compound; symmetry; functional; result
beta-magnesium pyrophosphate; C2/m; HSE; "high-frequency dielectric constant 2.59; minimum optical phonon frequency at q = 0 75 1/cm; max. Gamma-point phonon frequency (incl. LO/TO splitting) 1259 1/cm"
CsBa2Ta3O10; P4/mmm; r2SCANh; "high-frequency dielectric constant 3.89; minimum optical phonon frequency at q = 0 44 1/cm; max. Gamma-point phonon frequency (incl. LO/TO splitting) 965 1/cm"
CaMg3(CO3)4; R-3; r²SCAN; "high-frequency dielectric constant 2.66; minimum optical phonon frequency at q = 0 117 1/cm; max. Gamma-point phonon frequency (incl. LO/TO splitting) 1595 1/cm; average polar-mode frequency ⟨ω⟩ 227 1/cm"
MgMnGe2O6; R3; HSE06, on the structure from r2SCAN+U; high-frequency dielectric constant 3.58